First-principles data

Q: What does r2SCAN+rVV10 with independent particles and r2SCAN+rVV10's gap, at long wavelengths give for Na3As-type Na3Sb?
A: The zero-frequency birefringence at the independent-particle level is 0.017 and the static refractive index in the independent-particle approximation is 2.77.

Q: What does r2SCAN+rVV10 with independent particles and r2SCAN+rVV10's gap, at long wavelengths give for Na5CaSnSb (P-6m2)?
A: The zero-frequency birefringence at the independent-particle level is 0.177 and the static refractive index in the independent-particle approximation is 3.34.